Computed values

Y3Mg2 (space group #123), (101) surface, 10.9 Å film | GGA-PBEsol | surface energy 1.06 J/m²
AlIn2Te4 (space group #121), (101) surface, 5.7 Å film | r²SCAN | surface energy 0.19 J/m²
Ge7C (space group Pmm2), P substituting for Ge (site 2 of 5), 7.14% P | GFN1-xTB (tight binding) | density of states within about 0.4 eV of the Fermi level 0.156 states/eV per atom
Co2Cs4Se3SF2 (space group #8) | r²SCAN | energy of mixing from Cs2CoS2F and Cs2CoSe2F in the P-3m1 structure 3.599 meV/atom
ZnCPN (space group #43) | r²SCAN (remark: doubtful: the cell and its end members may not have kept one structure) | energy of mixing from ZnCN2 and ZnCP2 in the I-42d structure 16.36 meV/atom
MnCaCl6 (space group #5), two-dimensional (2D) nanosheet, 1 layer | PBEsol+DMFT | largest lasting moment of a d shell in the paramagnet 3.235 μB | largest instantaneous moment of a d shell 3.445 μB
CuThKS3 (space group #63), neutral vacancy on the thorium sublattice, 36-atom cell | GGA-PBEsol | net spin moment of the cell 3.995 μB | largest spin moment on one atom 0.272 μB
Mg3BN3 (space group P63/mmc), Pt substituting for B, 1 in 6 | HSE | computed widest gap near the Fermi level 1.268 eV | computed gap between filled and empty levels 0.715 eV | net spin moment of the cell 1 μB | largest spin moment on one atom 0.391 μB
ordered Mg0.5Zn0.25Hg0.25Te (space group #6) | DD-RSH-CAM | computed band gap 2.16 eV
V5Ge (space group Cmmm), (010) surface, 6.1 Å film | r²SCAN | density of states within about 0.2 eV of the Fermi level 1.591 states/eV per atom
SnZrS2Te2 (space group #156) | HSE | density of states within about 0.4 eV of the Fermi level 0.238 states/eV per atom
ZnY8Te4Se3 (space group #166), neutral tellurium self-interstitial, 32-atom cell | TM | density of states within about 0.4 eV of the Fermi level 0.477 states/eV per atom
PtTl2Cl5Br (space group #107), (100) surface, 13.8 Å film | HSE | computed smallest direct gap 2.888 eV
ordered In0.25Ga0.75P0.25As0.75 (space group #25), substitutional silicon impurity at the gallium site (next to 3 As and 1 P), 1 in 12 | r²SCAN (remark: doubtful) | substitution energy 1.75 eV
Y2LaMg2 (space group #63), (001) surface, 8.2 Å film | GGA-PBEsol | surface energy 0.97 J/m²
HgZn2O3 (space group Fdd2), (010) surface, 5.1 Å film | optB88-vdW | ionization energy 5.37 eV
Al5GaSb6 (space group #146), substitutional tin impurity at the gallium site, 1 in 4 | PET-OMAD-S (machine-learned potential) | substitution energy 0.35 eV
Pd4PtRh, slab model of the (001) surface, about 13 Å thick (on the ordered crystal's own axes) | HSE | density of states within about 0.2 eV of the Fermi level 1.187 states/eV per atom
Cr23C6 (space group #225), substitutional beryllium impurity at the chromium site (12-fold site), 1 in 23 | r²SCAN | substitution energy -1.37 eV
Au4La3Sr (space group #123), neutral antisite strontium on the lanthanum sublattice (site 3 of 3), 32-atom cell | HSE | density of states within about 0.4 eV of the Fermi level 0.613 states/eV per atom
chalcopyrite ZnGeAs2, substitutional bromine impurity at the arsenic site, 1 in 16 | r2SCAN+rVV10 (remark: doubtful: it includes the strain energy of another functional's geometry) | substitution energy 0.83 eV
TaZr2S6, neutral vacancy on the sulfur sublattice (next to 2 Ta and 1 Zr) in a sheet, 27-atom cell | r2SCAN+SOC | work function 5.26 eV
Heusler Co2FeGe | PBEsol+DMFT | largest lasting moment of a d shell in the paramagnet 2.572 μB | largest instantaneous moment of a d shell 2.761 μB
Pd7MgAs2Te2 (space group #139), substitutional silicon impurity at the arsenic site, 1 in 4 | r²SCAN | density of states within about 0.4 eV of the Fermi level 0.397 states/eV per atom
FeNi3 (space group #166) | GGA-PBEsol | lattice constant a 2.461 Å | lattice constant c 24.19 Å | density 9.105 g/cm³ | mean distance to the nearest neighbour 2.461 Å | shortest distance between two atoms 2.461 Å
TaSn4S7Se3 (space group P3m1), neutral Sn-on-Se antisite (site 2 of 3), 45-atom cell | rev-vdW-DF2 | density of states within about 0.4 eV of the Fermi level 0.237 states/eV per atom
NiRh (space group #141) | r2SCAN+SOC | density of states within about 0.4 eV of the Fermi level 1.558 states/eV per atom
ZnRh3Hf4 (space group #139), (100) surface, 9.2 Å film | SevenNet-l3i5 (machine-learned potential) | surface energy 1.10 J/m²
Ba2GeO2S2 (space group #11), (010) surface, 12.2 Å film | HSE | electron affinity 1.94 eV
BiO2 (space group #15), (001) surface, 11.9 Å film | r2SCAN+D3(BJ) | surface energy 1.48 J/m²
Co2LaB2 (space group #139), neutral vacancy on the lanthanum sublattice, 25-atom cell | GGA-PBEsol | density of states within about 0.4 eV of the Fermi level 0.422 states/eV per atom
Pd4SrSi4 (space group #87), (101) surface, 8.0 Å film | HISS | computed band gap 0.00 eV